DD-RSH-CAM gives O3-NaScO$_2$ a calculated difference between the lowest direct and fundamental band gaps (E$_{dir}$ − E$_g$) in DD-RSH-CAM of 0.54 eV.